Zr3C2 in R-3m / r²SCAN / E_f: -0.90 eV atom⁻¹